First-principles data

Crystal; Symmetry; Method; Result
K2NiF4-type Ba₂RuO₄; I4/mmm; r²SCAN; "density 6.81 g/cm³; energy above competing phases -8 meV/atom; cohesive energy 5.40 eV/atom; states at Fermi level 0.29 per eV per atom"
KBaBiUO₇; P2₁/m; r²SCAN; lattice thermal conductivity in its best direction at 300 K by the Boltzmann equation in r2SCAN 1.58 W/(m K)